Simulation summary

Within rev-vdW-DF2, subsurface oxygen occupying an interstitial position in Ru(10-11) (least strongly bound atom of the O adlayer (15.1 nm⁻², 10 per cell), lowest-energy site at a depth of up to 2.15 Å, other adatoms remaining on the surface) is found to have a maximum host displacement Δr_max due to all O atoms in the cell of 0.57 Å and a host deformation energy E_def (per cell, all O atoms combined) of 3.31 eV.
subsurface interstitial N under the Al-terminated Al3Ti(110) surface (the most weakly bound atom of an adsorbed layer of 5.7 N atoms/nm² (4 per cell), with the others left on the surface, most stable site 2.15 to 5 Å deep) was studied in rev-vdW-DF2, where its maximum host displacement Δr_max due to all N atoms in the cell equals 0.63 Å and its host deformation energy E_def (per cell, all N atoms combined) equals 1.85 eV.
Within rev-vdW-DF2, an interstitial F atom beneath the PtSi(011) surface with Si termination (axes b < a < c, weakest-bound F of an adlayer of 5.1 atoms/nm² (4 per cell) moved into its most stable site no more than 2.37 Å below the surface, other F atoms left on the surface) is found to have a maximum host displacement Δr_max due to all F atoms in the cell of 1.02 Å and a host deformation energy E_def (per cell, all F atoms combined) of 1.48 eV.
Within rev-vdW-DF2, atomic F on the Al-terminated θ-CuAl2(001) surface (F coverage 1.4 atoms/nm², lowest-energy site) (remark: not fully relaxed) is found to have a max. host atom displacement of 0.43 Å and an energy penalty for host lattice deformation of 0.15 eV.
the transition state for diffusion of H into the Si-terminated hexagonal MoSi2(10-11) surface (adsorbed hydrogen at 9.8 atoms per nm² (7 per cell), only the most loosely bound atom going subsurface, between its most favorable sites on the surface and at most 2.15 Å below it) was studied in rev-vdW-DF2, where its maximum host displacement Δr_max due to all H atoms in the cell equals 0.41 Å and its host deformation energy E_def (per cell, all H atoms combined) equals 1.41 eV.
C49-TiSi2(021), Si termination, with H in a subsurface interstitial site (axes a < c < b, 1.2 H atoms/nm², most stable site up to 2.37 Å deep) was studied in rev-vdW-DF2 (remark: the real surface would probably be partly covered by its own adatoms), where its max. host atom displacement equals 0.24 Å and its energy penalty for host lattice deformation equals 0.19 eV.